{"formula": "otherwise H-terminated Si(110)", "case": "band of the antisymmetric stretch of H bonded to two Si (one mode per cell) at the reacting site after the step SiH2Cl* → SiH* + HCl(g) (at two bonded surface atoms (Ge-SiH2Cl and Ge-H)), in-plane cell area of 1.3 nm²", "xc": "rev-vdW-DF2", "remark": "not checked against measurements; the product may have lower forms", "integrated IR absorption intensity per cell, polarised along the surface normal [km/mol]": 62}
{"formula": "AlN(0001) with 0.75 ML OH and 0.25 ML H2O on the top-layer Al atoms", "case": "band of the O-H stretch of hydrogen-bonded OH2 bonded to Al (the 3rd highest in wavenumber of 6 such; one mode per cell), in-plane cell area of 1.0 nm²", "xc": "GGA-PBEsol", "remark": "not checked against measurements; the slab has an unscreened polarization field; rough, from few k-points", "infrared band strength per cell, summed over the two in-plane axes [km/mol]": 1200}
{"formula": "hydroxylated (-111)-oriented monoclinic HfO2 surface with 2.3 × 10¹⁴ terminal and 2.3 × 10¹⁴ bridging OH per cm²", "case": "band of the skeletal bend at Mo bonded to five C and O (mixed with the skeletal bend at O bonded to C and Hf; skeletal bend at C bonded to Mo and O; the 3rd highest in wavenumber of 3 such; one mode per cell) at the reacting site after the step Mo(CO)6 → Mo(CO)5* + CO, in-plane cell area of 1.3 nm²", "xc": "GGA-PBEsol", "remark": "not checked against measurements; the product may have lower forms", "integrated IR absorption intensity per cell, polarised along the surface normal [km/mol]": 6.4}
{"formula": "Ge(100)-(2×1):H,OH (one of each per dimer, OH at the same end of every dimer in a row)", "case": "band of the umbrella of CH3 bonded to C (mixed with the wag of CH2 bonded to C and N; 3 modes per cell) at the reacting site after the step O-H* + Hf(NEtMe)4 → O-Hf(NEtMe)3* + HNEtMe, in-plane cell area of 1.3 nm²", "xc": "r2SCAN+rVV10", "remark": "not checked against measurements; this method's intensities are noisy on Si and Ge, and weak ones by twofold or more; the product may have lower forms", "integrated IR absorption intensity per cell, polarised along the surface normal [km/mol]": 6.3}